DFT results

compound & case & theory & remark & energy relative to the start at s = 0.28 Å [meV per 4-atom cell] & energy relative to the start at s = 0.5 Å [meV per 4-atom cell] & energy relative to the start at s = 0.73 Å [meV per 4-atom cell] & energy relative to the start at s = 1.02 Å [meV per 4-atom cell] & energy relative to the start at s = 1.26 Å [meV per 4-atom cell] & energy relative to the start at s = 1.53 Å [meV per 4-atom cell] \\
\hline
monolayer of SnS-type SiGeS$_2$ whose upper sublayer holds Si and S and whose lower sublayer holds Ge and S & whole-layer polarization reversal at constant lattice, s the path length counting all atoms & r2SCAN+rVV10 & not checked against measurements; the gap closes away from the polar form, so it's sensitive to the k-mesh & 186.6 & 558.1 & 733.3 & 440.7 & 521.7 & 776.7 \\